DFT results

At the HSE06 on r2SCAN geometries level, an In atom (bonded to 5 O; 2.48 Å from the defect) at interstitial H (charge +1; as a hydroxyl; nearest metals Zn at 2.3 Å, In at 2.5 Å, In at 2.6 Å, Ga at 2.8 Å and Zn at 3.0 Å) in a-InGaZnO4 (remark: such values missed their lab check, which had only other elements; a learned potential made the glass) shows a ¹¹⁵In quadrupole coupling C_Q (eQV_zz/h) of 289 MHz.